compound; symmetry; case; method; remark; result
amorphous Ga-Zn oxide (Ga:Zn = 1:5); -; "10 non-hydroxyl O atoms (those within 4 Å of the defect) at interstitial H (charge +1; as a hydroxyl; nearest metals Zn at 2.4 Å, Zn at 2.5 Å, Zn at 2.6 Å, Zn at 2.6 Å and Ga at 2.8 Å)"; r2SCAN; "not checked against measurements; a learned potential made the glass; without the cell's charged background, about 0.2 eV higher per unit of positive charge"; mean O 1s binding energy shift in the initial-state approximation, relative to the same atoms without the defect 0.16 eV
interfacial Mn in the Ir(111)/N-TiN(111) coincidence interface (N-terminated TiN); -; minimum-energy site, areal solute density 1/1.02 nm⁻², commensurate 16:13 surface cells, θ = 13.9°, ε(TiN) = 0.8%, 0.8%; r2SCAN; an idealized interface, with no sites tried inside the TiN; "d_min(Mn-N) at the Mn solute 2.20 Å; d_min(Mn-Ir) at the Mn solute 2.55 Å; d_min(Mn-Ti) at the Mn solute 2.89 Å; Bader charge on the Mn solute atom 1.13 e; magnetic moment of the Mn solute (Hirshfeld) 3.69 μ_B; site volume of the Mn solute from Voronoi tessellation 13.9 Å3"
BN; F-43m; Zn on B's site, charge 0, spin 1/2, about C3v symmetry, nucleus: N with 3 B at 1.50 to 1.53 Å and 1 Zn at 1.81 Å, 2.96 Å from the atom with the most spin, mean of 3 alike; HSE06; -; "¹⁴N principal hyperfine coupling constant (smallest in magnitude) -1.67 MHz; ¹⁴N HFC principal value A_ii (second largest in magnitude) -1.74 MHz; ¹⁴N hyperfine A-tensor eigenvalue with the largest absolute value 7.51 MHz; core-polarization correction to the ¹⁴N Fermi-contact hyperfine coupling -2.93 MHz"
initially adsorbate-free Al(111) slab with O added at an areal density of 3.6 nm⁻²; -; recoil ejection of O from the surface, outermost O atom with 3 O-Al bonds to the surface, 9.299 eV recoil along the outward surface normal, 0.83 nm² cell, 0 K, single trajectory; r2SCAN molecular dynamics; -; "E_kin,⊥ of the O atom at 5.19 fs 8.10 eV; E_kin,⊥ of the O atom at 11.05 fs 5.55 eV; E_kin,⊥ of the O atom at 17.09 fs 3.40 eV; E_kin,⊥ of the O atom at 26.59 fs 1.98 eV; E_kin,⊥ of the O atom at 38.77 fs 1.25 eV; E_kin,⊥ of the O atom at 51.27 fs 0.86 eV"
4-layer-thick MoSe₂ sheet with the atomic-plane sequence AbA BaB AcA CaC; -; stacking notation starts at the bottom, capitals mark anions; optB86b-vdW; "not checked against measurements; sensitive to the choice of valence shells"; interlayer binding energy per interface 25.22 meV/Å^2
SiC (carborundum); F4̄3m, cubic; Nb_Si at the C core of the 30° Shockley partial dislocation, Burgers vector 1/6⟨112⟩, line along ⟨110⟩, glide plane (111), core structure: glide set, with its core atoms paired along the line, one defect per 12.3 Å of line; HSE06 on r2SCAN geometries; the same calculation in r2SCAN missed its lab check in Si; "defect–dislocation interaction energy, attraction counted as positive, Fermi energy 0.53 eV above the valence band edge 0.94 eV; defect–dislocation interaction energy, attraction counted as positive, Fermi energy 2.23 eV above the valence band edge 1.89 eV"
amorphous Al2O3 on amorphous InGaZnO4; -; "O vacancy (charge 0; 3.9 Å into the amorphous InGaZnO4 from the interface; nearest its centre are Ga at 1.4 Å, Zn at 1.8 Å and Ga at 2.1 Å) in a stack"; PBEsol on HSE06 geometries; "atoms' shifts narrowly missed their lab check; one small model of the interface; includes a wider rearrangement of the stack"; "initial-state O 1s binding energy shift due to the defect, for a single atom 3.1 Å from the defect centre -0.43 eV; initial-state In 3d binding energy shift due to the defect, for a single atom 3.2 Å from the defect centre -0.29 eV; initial-state O 1s binding energy shift due to the defect, for a single atom 3.6 Å from the defect centre -0.23 eV; initial-state O 1s binding energy shift due to the defect, for a single atom 3.7 Å from the defect centre -0.04 eV; initial-state In 3d binding energy shift due to the defect, for a single atom 3.8 Å from the defect centre -0.19 eV"
the gas-phase ion-pair formation e⁻ + Pt(CO)3(SMe2) → Pt(CO)3⁻ + Me2S⁺ + e⁻; -; -; B2GP-PLYP-D3(BJ)//ωB97X-D3(BJ); not checked against measurements; thermochemical onset at 0 K 7.83 eV